Within HSE06, the monoclinic Ge4C (110) surface (No. 12) (7.2 Å thick) (remark: doubtful: it includes the strain energy of another functional's geometry) is found to have a surface energy of 1.03 J/m².
Within SG4, the trigonal Nb3V4Sn2 (11-20) surface (No. 164) (9.0 Å thick) (remark: doubtful: it includes the strain energy of another functional's geometry) is found to have a surface energy of 2.21 J/m².
Within PBEsol, the (100) surface of ZrCuSi2 (P4/nmm) (3.7 Å film) is found to have a surface energy of 1.92 J/m².
Within PBEsol, the (010) surface of YPt2In (P21/m) (8.7 Å film) is found to have a surface energy of 1.45 J/m².
The (110) surface of Mg3AuZn2 (P4/mmm) (9.3 Å film) was studied in PBEsol (remark: doubtful: the cells may differ in a second way, such as a distortion that only some of them made, so their differences needn't come from the stated change), where its surface energy equals 0.85 J/m².
The (010) surface of ScZr5N6 (C2/m) (14.5 Å film) was studied in r²SCAN+D3(BJ), where its surface energy equals 3.37 J/m².
the tetragonal Cu3InSe4 (100) surface (No. 121) (5.6 Å thick) was studied in SevenNet-0 (machine-learned potential), where its surface energy equals 0.59 J/m².
the orthorhombic Sc2Si3 (100) surface (No. 43) (4.5 Å thick) was studied in PBEsol, where its surface energy equals 1.34 J/m².
the rhombohedral MgSc4AgZn2 (11-20) surface (No. 166) (11.9 Å thick) was studied in LDA (remark: doubtful: it includes the strain energy of another functional's geometry), where its surface energy equals 1.58 J/m².
Within mBEEF, the rhombohedral Sc2SbS (11-20) surface (No. 160) (5.6 Å thick) (remark: doubtful: it includes the strain energy of another functional's geometry) is found to have a surface energy of 0.92 J/m².
the monoclinic Au3In2Sn (010) surface (No. 11) (5.8 Å thick) was studied in r2SCAN (remark: doubtful: it includes the strain energy of another functional's geometry), where its surface energy equals 0.60 J/m².
the orthorhombic Sc3Ir2Cu (100) surface (No. 65) (9.1 Å thick) was studied in HSE06 (remark: doubtful: it includes the strain energy of another functional's geometry), where its surface energy equals 1.59 J/m².
Within vdW-DF-cx, the orthorhombic InCu3O2 (110) surface (No. 64) (4.6 Å thick) (remark: doubtful: it includes the strain energy of another functional's geometry) is found to have a surface energy of 0.67 J/m².
Within HSE06, the (11-20) surface of V3PO7 (R3m) (12.0 Å film) is found to have a surface energy of 1.53 J/m².
Within HSE06, the monoclinic Y2OS2 (001) surface (No. 14) (13.4 Å thick) is found to have a surface energy of 0.79 J/m².
the monoclinic NaLiZnSe2 (010) surface (No. 12) (8.1 Å thick) was studied in HSE06, where its surface energy equals 0.45 J/m².
the cubic V2MoCr (110) surface (No. 225) (12.6 Å thick) was studied in r²SCAN+rVV10, where its surface energy equals 3.29 J/m².
the tetragonal HfZrTa2Si2 (100) surface (No. 107) (5.7 Å thick) was studied in PBEsol, where its surface energy equals 2.64 J/m².
Within r2SCAN, the (11-20) surface of Cd5S4Se (R-3m) (5.8 Å film) is found to have a surface energy of 0.85 J/m².
Within PBEsol, the trigonal La2Fe3 (10-10) surface (No. 164) (10.5 Å thick) is found to have a surface energy of 1.50 J/m².
Within HSE06, the tetragonal Pb4SnTe5 (100) surface (No. 139) (9.1 Å thick) is found to have a surface energy of 0.22 J/m².
Within LDA, the trigonal ordered CdS0.5Se0.5 (11-20) surface (No. 156) (4.2 Å thick) (remark: doubtful: it includes the strain energy of another functional's geometry) is found to have a surface energy of 0.38 J/m².
The (11-20) surface of IrRhNi2Al4 (R-3m) (10.4 Å film) was studied in MACE-MPA-0 (machine-learned potential), where its surface energy equals 1.50 J/m².
Within HSE06, the tetragonal SrTiN2 (100) surface (No. 129) (9.6 Å thick) is found to have a surface energy of 1.32 J/m².
Within optPBE-vdW, the trigonal CsCaSbCl6 (11-20) surface (No. 149) (14.0 Å thick) (remark: doubtful: it includes the strain energy of another functional's geometry) is found to have a surface energy of 0.27 J/m².
the trigonal Hg2Zn2S3Te (11-20) surface (No. 156) (4.0 Å thick) was studied in HSE06 (remark: doubtful: it includes the strain energy of another functional's geometry), where its surface energy equals 0.07 J/m².
The (100) surface of K2HgGeSe4 (I-42m) (7.9 Å film) was studied in r2SCAN, where its surface energy equals 0.22 J/m².
the orthorhombic Zr2Pd2Au (001) surface (No. 63) (4.9 Å thick) was studied in BEEF-vdW (remark: doubtful: it includes the strain energy of another functional's geometry), where its surface energy equals 1.43 J/m².
Within HISS, the hexagonal Y3Rh2Au3 (10-10) surface (No. 189) (12.3 Å thick) (remark: doubtful: it includes the strain energy of another functional's geometry) is found to have a surface energy of 1.50 J/m².
Within HSE06, the tetragonal Ag2Sn (100) surface (No. 139) (3.6 Å thick) (remark: doubtful: it includes the strain energy of another functional's geometry) is found to have a surface energy of 0.66 J/m².
the tetragonal La2Y4Sn3O2 (101) surface (No. 139) (4.6 Å thick) was studied in MS1 (remark: doubtful: it includes the strain energy of another functional's geometry), where its surface energy equals 0.92 J/m².
Within vdW-DF3-opt2, the hexagonal CdZn2S2Se (10-10) surface (No. 186) (6.8 Å thick) (remark: doubtful: it includes the strain energy of another functional's geometry) is found to have a surface energy of 0.45 J/m².